First-principles data

We ran optB86b-vdW on B$_2$Hf$_2$N$_2$Sc [P6$_3$/mmc] and found that its net spin moment is 0.00 μB per atom.
We ran DFT-r2SCAN on HfZr [P$\bar{6}$m2] and found that its modulus of rigidity (G) is 53 GPa and its Young modulus is 135 GPa.
We ran DFT-r2SCAN on phenakite-type Be$_2$GeO$_4$ and found that its orientationally averaged coefficient of linear thermal expansion α$_L$ at room temperature from fully quasiharmonic r²SCAN calculations is 3.0 10⁻⁶/K and its absolute ratio of negative- to positive-Grüneisen mode contributions to thermal expansion at room temperature, calculated with r²SCAN is 9 %.
When the B$_2$LuMn$_3$(10$\bar{1}$0) surface [P6/mmm] is calculated with DFT-r2SCAN, the E$_{surf}$ is 2.23 J m-2.
We ran DFT-r2SCAN on γ-molybdenum monocarbide and found that its volumetric mass density is 8.67 g/cc, its decomposition energy (negative if stable) is -59 meV/atom, its cohesion energy is 6.78 eV per atom and its DOS(E$_F$) is 0.19 per eV per atom. Experiment gives it a density of 8.774 g/cm³ (WC type, 298 K, theoretical, from lattice constants).
When InNbO$_3$ [R3m] is calculated with DFT-r2SCAN, the optical permittivity ε$_{opt}$ is 7.45, the lowest zone-center optical phonon frequency is 86 cm⁻¹, the max. Gamma-point phonon frequency (incl. LO/TO splitting) is 705 cm⁻¹ and the average frequency of the IR-active modes is 109 cm⁻¹.
We ran r²SCAN+rVV10 on I$_5$Nb$_3$Te$_3$Ti [R3m] and found that its volumetric mass density is 6.34 g/cc and its cohesion energy is 4.00 eV per atom.
When the (111) surface of Ba2SnSbO6 [Fm-3m] is calculated with DFT-r2SCAN, the workfunction is 2.75 eV.
When Mg4CuAg3Sb4 [Cc] (temperature: 300) is calculated with DFT-HSE06, the four-phonon scattering rate normalized to the total rate for heat-carrying phonons at room temperature (BTE at the HSE06 level) is 16.8 % and the Λ at κ$_{cum}$/κ$_L$ = 0.5 (HSE06 phonon BTE, 300 K) is 13.4 nm.
When the yttrium monoarsenide(20$\bar{2}$1) surface [P6$_3$/mmc] is calculated with DFT-r2SCAN, the E$_{surf}$ is 1.09 J m-2.
When InSe$_3$Sn [R$\bar{3}$] is calculated with r²SCAN+rVV10, the modulus of rigidity (G) is 16 GPa and the Young modulus is 41 GPa.
We ran DFT-HSE06 on NaCl-type barium polonide and found that its computed minimum direct band gap is 2.58 eV, its computed band gap in the presence of spin-orbit coupling is 1.29 eV, its volumetric mass density is 6.19 g/cc and its decomposition energy (negative if stable) is -269 meV/atom. In experiments on BaPo (Fm-3m), the density is 6.3 g/cm³ (halite type).